Calculated properties

Formula, Symmetry, System, Functional, Remark, Result
FeGa(11-20), "R-3m, rhombohedral", -, r2SCAN, -, workfunction 4.61 eV
Hg3In2O6, "C2/m, monoclinic", treated as non-magnetic, r2SCAN, -, heat of formation -0.96 eV atom⁻¹
Co4GeB(001), "Pnma, orthorhombic", -, r2SCAN, "on (001), next to Co", "ΔE‡_diss(NH3*, r²SCAN) 1.23 eV; DFT-r2SCAN reaction barrier for NH3 dissociation starting from the free molecule and clean surface 0.33 eV; adsorption energy ΔE_ads of NH3 dissociated into neighboring fragments, calculated with r2SCAN -1.12 eV; ETS for NH3 dissociation in r2SCAN 0.33 eV"
Mg7V8O15, "Immm, orthorhombic", -, r2SCAN, -, largest atomic magnetic moment 2.12 μB; μ0M 0.00 T; FM stabilisation energy against the most favourable competing order -312 meV per magnetic atom